First-principles data

Compound & Space group & Functional & Energy of formation [eV/atom] \\
\hline
U$_{2}$K$_{3}$CsTe$_{6}$ & C2/m, #12 & r2SCAN+rVV10 & -1.22 \\
MoGdO$_{4}$Br & P$\bar{1}$, #2 & r2SCAN meta-GGA & -2.61 \\
Ga$_{3}$ZnCu & C2/m, #12 & r2SCAN meta-GGA & 0.04 \\
BaMg6Bi4 & I4/mmm & r2SCAN+rVV10 & -0.38 \\
GaSrBrCl$_{2}$ & P2$_{1}$/m, #11 & r2SCAN+rVV10 & -1.87 \\
C$_{18}$H$_{20}$N$_{4}$O$_{4}$ & P1, #1 & r2SCAN+rVV10 & -0.18 \\
NiCoYB$_{2}$ & I$\bar{4}$m2, #119 & r2SCAN meta-GGA & -0.51 \\
Zn$_{2}$Cu$_{2}$Ca$_{3}$P$_{4}$ & P$\bar{3}$m1, #164 & r2SCAN meta-GGA & -0.93 \\
NiCa$_{2}$P & Amm2, #38 & r2SCAN meta-GGA & -0.76 \\
BiGaIn$_{14}$ & P4/mmm, #123 & r2SCAN meta-GGA & 0.03 \\
Ga$_{8}$RhY$_{2}$ & P4/mmm, #123 & r2SCAN meta-GGA & -0.59 \\
PdAgGa3 & C2/m & r2SCAN meta-GGA & -0.18 \\